Computed values

Q: What does DFT (LDA) give for GaBiSeTe<sub>2</sub> in R-3m?
A: The electronic density of states near the Fermi level (within about 0.2 eV) is 0.102 states/eV per atom.

Task: estimate the hybrid DFT (HSE06) result for PtTa in Pmma (ε_[001] = +2%, uniaxial).
Answer: electronic density of states near the Fermi level (within about 0.2 eV) 0.633 states/eV per atom, mean Fermi speed 4.677 10⁵ m/s, strain-induced change in total energy 7.266 meV/atom and σ<sub>uniaxial</sub> (tensile > 0) 6.833 GPa

Q: What does r2SCAN+SOC give for LaMg<sub>6</sub>Ca in P-6m2?
A: The electronic density of states near the Fermi level (within about 0.2 eV) is 0.792 states/eV per atom.

Task: estimate the hybrid DFT (HSE06) result for Ni2AuGa in Fm-3m.
Answer: electronic density of states near the Fermi level (within about 0.2 eV) 0.382 states/eV per atom and mean Fermi speed 8.461 10⁵ m/s

Task: estimate the rVV10 result for Mg4Au3Ga in P4/mmm.
Answer: electronic density of states near the Fermi level (within about 0.2 eV) 0.294 states/eV per atom

Task: estimate the hybrid DFT (HSE06) result for W4MoC4 in I4/m (on the lattice of Ta4MoC4).
Answer: electronic density of states near the Fermi level (within about 0.2 eV) 0.390 states/eV per atom

Q: What does BEEF-vdW give for La2Rh2Ag in P2/m (-1.2% biaxial strain in the (001) plane)?
A: The electronic density of states near the Fermi level (within about 0.2 eV) is 0.562 states/eV per atom.

Task: estimate the TM result for Ti<sub>3</sub>MgC in Pm-3m.
Answer: electronic density of states near the Fermi level (within about 0.2 eV) 0.578 states/eV per atom

Task: estimate the DFT-PBEsol result for BaLaPd2P2 in P-3m1 (at 6 GPa).
Answer: electronic density of states near the Fermi level (within about 0.2 eV) 0.267 states/eV per atom

Q: What does DFT (r2SCAN) give for CsCl-type LaMg?
A: The electronic density of states near the Fermi level (within about 0.2 eV) is 1.032 states/eV per atom, the mean Fermi speed is 3.534 10⁵ m/s, the isotropically averaged Drude plasma energy is 3.589 eV and the direction-averaged ρλ is 15.94 10⁻¹⁶ Ω m².

Task: estimate the hybrid DFT (HSE06) result for TiAg2 in P4/nmm (remark: doubtful).
Answer: electronic density of states near the Fermi level (within about 0.2 eV) 0.322 states/eV per atom

Q: What does PBEsol+SOC give for ZnFe in Pm-3m?
A: The electronic density of states near the Fermi level (within about 0.2 eV) is 1.003 states/eV per atom, the highest spin moment of any atom is 2.315 μ_B and the maximum on-site orbital magnetic moment (absolute value) is 0.103 μ_B.

Task: estimate the mBEEF result for Ru<sub>2</sub>LaGeP in I4mm ((001)-plane biaxial strain: +1%).
Answer: electronic density of states near the Fermi level (within about 0.2 eV) 0.403 states/eV per atom, strain-induced change in total energy 3.178 meV/atom and mean in-plane stress σ<sub>∥</sub> (positive = tensile) 3.094 GPa

Q: What does optB88-vdW give for 3R-NbS2 in R3m (+1.5% shear strain between [11-20] and [1-100])?
A: The electronic density of states near the Fermi level (within about 0.2 eV) is 0.973 states/eV per atom, the mean Fermi speed is 2.129 10⁵ m/s, the strain-induced change in total energy is 0.749 meV/atom and the shearing stress (τ) is 0.810 GPa.

Task: estimate the DFT (LDA) result for AlZn<sub>5</sub>Ag<sub>2</sub> in I4/mmm.
Answer: electronic density of states near the Fermi level (within about 0.2 eV) 0.320 states/eV per atom

Q: What does mBEEF give for HfZrCN in I-4m2?
A: The electronic density of states near the Fermi level (within about 0.2 eV) is 0.214 states/eV per atom.